First-principles data

crystal  symmetry  functional  magnetic moment [μB/atom]
Ag2MnCl4  I-42m, #121  r2SCAN+U+rVV10  0.00
PaGeMoO6  P-31c, #163  r2SCAN+U  0.00
K2Cr3Cl2F6  P2_1/c, #14  r2SCAN+U  0.00
CuC10N2H6I4Br2  P-1, #2  r2SCAN+rVV10  0.04
CsSrRhO3  C2/m, #12  DFT (r2SCAN)  0.00
Ni6Sb  R-3m, #166  DFT (r2SCAN)  0.00
NiPSe4  C2/m  r2SCAN+rVV10  0.00
Ba4YRu3O12  Cm, #8  DFT (r2SCAN)  0.00
Cr4RhIr7  P-1, #2  DFT (r2SCAN)  0.07
KNiRhBr6  P312  r2SCAN+U+rVV10  0.22
Mn4GaGe3  R3, #146  DFT (r2SCAN)  0.00
Sc4Zr  I4/m  DFT (r2SCAN)  0.02
Yb2CoH5  I4mm, #107  DFT (r2SCAN)  0.00
Li4MnSi2S7  Cc, #9  DFT (r2SCAN)  0.00
RuPt4  I4/m, #87  DFT (r2SCAN)  0.14
LiGdCr2O8  I-4m2  DFT (r2SCAN)  0.58